gaseous Ge(NH2)2, name: diamidogermanium; ωB97M-V without VV10//ωB97X-D3(BJ); dipole moment: 1.15 D
gaseous ScI2(OH), name: hydroxodiiodoscandium; ωB97M-V without VV10//ωB97X-D3(BJ); dipole moment: 3.09 D
gaseous InMe(OEt), name: ethoxo(methyl)indium; ωB97M-V without VV10//ωB97X-D3(BJ); dipole moment: 1.59 D
isolated neutral Kr–Lu diatomic system, lowest-energy state found, μ > 0 for Lu(δ+) polarity; scalar-relativistic r2SCAN; dipole moment function μ(R) at R = 2.4 Å: -3.86 D; dipole moment function μ(R) at R = 2.6 Å: -2.82 D; dipole moment function μ(R) at R = 2.8 Å: -2.34 D; dipole moment function μ(R) at R = 3 Å: -1.89 D; dipole moment function μ(R) at R = 3.25 Å: -1.35 D; dipole moment function μ(R) at R = 3.5 Å: -0.92 D
gaseous [Be(NH2)2]2; PBE0-D3(BJ); dipole moment: 0.01 D; highest occupied molecular orbital (HOMO) energy: -6.40 eV; calculated HOMO–LUMO gap: 5.89 eV; E_ZPVE: 292.8 kJ mol⁻¹; S°_298: 359 J/(mol K); harmonic vibrational frequency of the most intense IR band: 1158 cm-1
gaseous SbH2F; PBE0-D3(BJ); dipole moment: 2.45 D; highest occupied molecular orbital (HOMO) energy: -7.88 eV; calculated HOMO–LUMO gap: 6.17 eV; E_ZPVE: 39.8 kJ mol⁻¹; S°_298: 267 J/(mol K); harmonic vibrational frequency of the most intense IR band: 1945 cm-1
isolated neutral Na–K diatomic system, lowest-energy state found, μ > 0 for K(δ+) polarity; scalar-relativistic r2SCAN; dipole moment function μ(R) at R = 0.9 Å: 2.79 D; dipole moment function μ(R) at R = 1 Å: 2.53 D; dipole moment function μ(R) at R = 1.1 Å: 2.49 D; dipole moment function μ(R) at R = 1.2 Å: 2.52 D; dipole moment function μ(R) at R = 1.3 Å: 2.55 D; dipole moment function μ(R) at R = 1.4 Å: 2.54 D
gaseous Rh(C2H4)(SiH3)2(acac), acac: acetylacetonate; ωB97X-D3(BJ); dipole moment: 3.49 D